[PET-OMAD-S (machine-learned potential)] AlCu4 (P2_13), (110) plane strained biaxially by +2%: average volume per atom = 12.4 Å³/atom
[optB86b-vdW] C3Ti2V2 (R3m), under 6 GPa: DOS within ~0.2 eV of EF = 0.485 states/eV per atom
[MEAM (force field)] Co2FeMn3Ni6 (Pmm2), (001) plane strained biaxially by -2%: average volume per atom = 11.1 Å³/atom
[MN15] SrAg2SnS3Se (P2): calculated energy gap = 2.55 eV
[PBEsol] ZnLuAlTe4 (I-4): formation energy = -0.55 eV atom⁻¹
[rev-vdW-DF2] Cl6GaRb2Tl (P4/mmm): DOS within ~0.2 eV of EF = 0.191 states/eV per atom
[PBEsol+DMFT] LuNOV (P4/mmm), (001) plane strained biaxially by +1.5%: largest paramagnetic-state d-shell local moment at long times = 2.827 μB, highest instantaneous on-site magnetic moment of the d electrons = 2.931 μB
[vdW-DF2] vanadium dioxide (Fm-3m): C12 = 93.03 GPa, C44 = 53.71 GPa, largest single-site spin moment (m_max) = 1.104 μB, ν_VRH = 0.319, polycrystalline P-wave velocity = 8.636 km/s, S-wave velocity of the polycrystalline material = 4.457 km/s